Computed values

With DFT (r2SCAN), we obtain for neutral Sr(Si) in cubic perovskite strontium metasilicate (40-atom cell) (remark: doubtful) a total magnetic moment per cell of 1.998 μB.
With DFT (LDA), we obtain for Y(Ca) in γ-calcium sulfate in P6_422 (1 in 6) (remark: doubtful: the moment doesn't fit the electron count, so bands are partly filled on this k-mesh) a total magnetic moment per cell of 0.891 μB and a maximum site-projected spin moment of 0.772 μB.